Task: estimate the HISS result for NiPdPtSi3 (#6).
Answer: calculated band-gap energy 0.0 eV

Q: What does r2SCAN meta-GGA give for CuFe2InS4 (#121) ((001) in-plane biaxial strain of +1.5%)?
A: The net magnetization is 0.0 μ_B/atom.

Task: estimate the HSE06+D3(BJ) result for C6H10INO2 (#2) (pressurized to 4 GPa) (remark: doubtful).
Answer: effective mass of electrons 3.06 mₑ

Task: estimate the r2SCAN+D3(BJ) result for C2H6I5SeTa (Cmc21).
Answer: atomic volume 25 Å³ per atom

Q: What does MACE-MPA-0 (machine-learned potential) give for MgCoIrSn (F-43m) (-3% biaxial strain in the (110) plane)?
A: The atomic volume is 15 Å³ per atom.

Q: What does r2SCAN meta-GGA give for CuGaU (#194)?
A: The atomic volume is 18 Å³ per atom.

Task: estimate the GW (G0W0@r2SCAN) result for Mg7Se5Te2 (#160).
Answer: calculated band-gap energy 3.2 eV

Task: estimate the SevenNet-0 (machine-learned potential) result for HfMn2Nb (#123).
Answer: heat of formation -0.2 eV atom⁻¹

Q: What does MACE-MPA-0 (machine-learned potential) give for Ga3Ni2Sc6Sn (#107)?
A: The atomic volume is 19 Å³ per atom.

Q: What does vdW-DF-C09 give for BaGeIrO6 (#149) (remark: doubtful: it includes the strain energy of another functional's geometry)?
A: The heat of formation is -1.7 eV atom⁻¹.

Task: estimate the optB86b-vdW result for Nb7Mo (P4/mmm) (+1.5% biaxial strain in the (110) plane, other dimensions held).
Answer: electronic DOS in a window of about ±0.2 eV centered on the Fermi energy 1.378 states/eV per atom

Q: What does MGGAC give for LiNbO3-type magnesium titanium trioxide ([1-100] axis strained by +2.25%, remaining dimensions unchanged)?
A: The direction-averaged hole mass mh (harmonic mean) is 2.129 mₑ.

Q: What does PET-OMAD-S (machine-learned potential) give for PbSSe3Zn3 (#156)?
A: The heat of formation is -0.6 eV atom⁻¹.

Task: estimate the PBEsol+DMFT result for Ag2Ni2W (#12) ((001) in-plane biaxial strain of -1%).
Answer: largest screened d-shell local moment in the paramagnetic phase 0.038 Bohr magnetons, largest equal-time local magnetic moment of any d shell 1.031 Bohr magnetons and effective mass enhancement 1.154

Q: What does r2SCAN meta-GGA give for Pt2Ni3In4 (P3m1)?
A: The elastic stiffness c33 is 221.4 GPa, the elastic stiffness c44 is 43.45 GPa, the ν_VRH is 0.361, the polycrystalline longitudinal elastic wave velocity vl is 4.026 km s⁻¹, the aggregate shear-wave velocity VS is 1.877 km s⁻¹ and the Debye temperature from elastic wave velocities is 242.4 K.

Task: estimate the HSE06 hybrid DFT result for B4P2BiSb (P3m1) (remark: doubtful: it includes the strain energy of another functional's geometry).
Answer: heat of formation 0.3 eV atom⁻¹